First-principles data

formula; space group; system; theory; remark; result; experimental value
FeB-type titanium monosilicide; -; point defect Zr_Ti, on 1 of 16 sublattice sites; PBE; -; density of states within about 0.4 eV of the Fermi energy 0.420 states/eV per atom; -
Ta2AsP; Imm2; (010) surface plane, 5.1 Å thick layer; LDA; doubtful: it includes the strain energy of another functional's geometry; surface formation energy 3.02 J/m2; -
CaF2-type platinum dialuminide; -; -; MS2; -; calculated band-gap energy 0.00 eV; band gap = 0 eV (a metal, no gap)
GaTaP; P-62m; -; PBE; -; density of states within about 0.4 eV of the Fermi energy 0.479 states/eV per atom; -
SnTiSrBaO6; F-43m; point defect La_Sr, on 1 of 4 sublattice sites; PBE+U; doubtful; "total magnetic moment per cell 0.115 μ_B; largest local spin magnetic moment μ_spin 0.024 μ_B"; -
vanadium(II) fluoride (VF2); P42/mnm; point defect C_i^0, supercell of 24 atoms; PBE; doubtful; largest local spin magnetic moment μ_spin 2.668 μ_B; -
Al3InPAs2Sb; Amm2; neutral Sb-on-P antisite, 32-atom cell; r²SCAN; -; density of states within about 0.4 eV of the Fermi energy 0.345 states/eV per atom; -
TiGeO4; Pnc2; -; PBE; -; average volume per atom 10.0 Å^3/atom; -
RuVN; I-4m2; point defect Se_N (next to 2 Ru and 4 V), on 1 of 10 sublattice sites; r²SCAN; -; density of states within about 0.4 eV of the Fermi energy 0.734 states/eV per atom; -
Li₃BN₂; P4₂/mnm; Zn on the B site, sublattice concentration 1/4; HSEsol; doubtful; "total magnetic moment per cell 0.500 μ_B; largest local spin magnetic moment μ_spin 0.166 μ_B"; -
Sn3CGe2; P3m1; (11-20) surface, 6.2 Å film; PBE; -; calculated band-gap energy 0.00 eV; -
SnGeCr4Si2Se12; -; sheet; PBE; -; net magnetic moment μ 0.60 μB per atom; -
IrRu; R-3m; -; PBEsol; -; formation energy -0.01 eV/atom; -
TiTaSi4; F222; (110) surface, 8.2 Å film; LDA; -; work function 4.46 eV; -
φ-AgIn2; I4/mcm; (101) surface, 8.7 Å film; PBEsol; doubtful; density of states within about 0.2 eV of the Fermi energy 0.331 states/eV per atom; -
MnFe; Pm-3m; (110) surface plane, 5.9 Å thick layer; SevenNet-0 (machine-learned potential); -; surface formation energy 1.51 J/m2; -
SnSi4C5; R3m; neutral Cu interstitial, 40-atom cell; r²SCAN; -; largest atomic shift in the host crystal 0.124 Å; -
Al2PAs; R3m; (11-20) surface plane, 9.9 Å thick layer; PBE+D3(BJ); -; IP 5.49 eV; -
HfTaSe4; P2/m; -; LDA; -; density of states within about 0.2 eV of the Fermi energy 0.363 states/eV per atom; -
lonsdaleite (carbon); -; (10-11) surface plane, hydrogen-terminated film, 12.5 Å thick; PET-OMAD-S (machine-learned potential); -; surface formation energy with respect to the bulk and H2 molecules -1.000 J/m2; -
MoN; P63/mmc; (11-20) surface, 7.0 Å film; PBE; -; density of states within about 0.2 eV of the Fermi energy 0.591 states/eV per atom; -
boron antimonide (BSb); -; (110) film, thickness ~8 Å, P replacing the outermost Sb atoms; r²SCAN; -; IP 5.01 eV; -
ilmenite-type zinc metastannate; -; -; PBEsol; -; average volume per atom 11.4 Å^3/atom; -
GaInTe2; I222; -; PET-MAD-S 1.6 (machine-learned potential); -; formation energy -0.32 eV/atom; -